Simulation summary

ordered W0.5Mo0.5Te2, 2D form, under an in-plane biaxial strain of +2.4% / revTPSS / average electron effective mass: 0.37 m_e
In8N7As [R3, rhombohedral] / GFN1-xTB (tight binding) (remark: doubtful: it relaxed to a cell whose proportions differ from the given one's by over 8%) / shear modulus (VRH average): 23.97 GPa / Hill Young's modulus EH: 64.76 GPa / single-crystal elastic constant C11: 106.1 GPa / single-crystal elastic constant C12: 47.06 GPa / single-crystal elastic constant C13: 61.72 GPa / single-crystal elastic constant C33: 98.36 GPa
Te (tellurium) [Pm-3m, cubic], uniaxially strained by -3% along [110], zero transverse strain / PBEsol (remark: doubtful) / energy relative to the unstrained structure: 7.105 meV atom⁻¹
LiSrTiH6 [F-43m, cubic] / PET-OMat-S+D3(BJ) (machine-learned potential) / lowest optical-branch frequency at the BZ center (negative for an imaginary mode): 160.7 cm⁻¹
MnCo2Pt3Ni2 [P4mm, tetragonal] / MACE-MPA-0 (machine-learned potential) / bulk modulus B: 188 GPa
SbNbC2 [P6_3mc, hexagonal] / PBE / E_form: 0.64 eV/atom
MoSSe [P3m1, trigonal] / rev-vdW-DF2 / E_form: -0.62 eV/atom
Ga3P2As [Imm2, orthorhombic] / PBEsol (remark: doubtful) / average electron effective mass: 0.08 m_e
MoReS2Se2 [P-6m2, hexagonal] / PBE+D3(BJ) / magnetic moment per atom: 0.08 μB per atom
ordered Ti0.75Zr0.25Si [Pmmm, orthorhombic] / PET-OMAD-S (machine-learned potential) / lowest optical-branch frequency at the BZ center (negative for an imaginary mode): -42.70 cm⁻¹
YNbO2S2 [P-4m2, tetragonal] / PBE (remark: without LO-TO splitting) / highest phonon wavenumber at q = 0 (without LO–TO splitting): 433 cm⁻¹
MnCoSb6 [C2/m, monoclinic] / LDA / DOS within ~0.4 eV of EF: 0.496 states/eV per atom / spin polarization near EF: -68.60 % / maximum local spin moment: 2.013 Bohr magnetons
HfGeSiO6 [P2, monoclinic] / HSE06 / calculated Eg (direct): 6.069 eV
ordered TiSi0.5Ge0.5 [C2/m, monoclinic], -3.6% biaxial strain parallel to (010), zero out-of-plane strain / WC / calculated bandgap: 0.00 eV
Ca2LaTaO6 [Pmm2, orthorhombic], with the lattice vectors of Pb2LaTaO6 / PBEsol / average nearest-neighbor distance: 2.049 Å / Ca-site bond length averaged over the 6 nearest neighbours: 2.506 Å
YOI (yttrium oxide iodide) [P4/nmm, tetragonal] / PBE+D3(BJ) / hole eff. mass (directional harmonic avg.): 0.646 m_e